Computed values

1. Li₃LaI₆ (C2/m, no. 12): r2SCAN+rVV10 formation energy -1.49 eV atom⁻¹
2. NbRhGe (F-43m), temperature: 300, grain: 20: r2SCAN+rVV10 largest eigenvalue of κ_lat (r2SCAN, phonon BTE, T = 300 K) 36.41 W/(m·K), isotopically pure average lattice thermal conductivity at room temperature (r2SCAN, BTE) 39.56 W/(m·K), Γ_4ph/Γ_total of heat-carrying phonons at room temperature (r2SCAN, BTE) 4.6 %, thermal-conductivity-weighted median phonon mean free path at room temperature from r2SCAN BTE calculations 70.8 nm, r2SCAN phonon thermal conductivity in the a direction at room temperature from Boltzmann transport theory 36.41 W/(m·K), b-axis κl at room temperature obtained by solving the BTE with the r²SCAN functional 36.41 W/(m·K)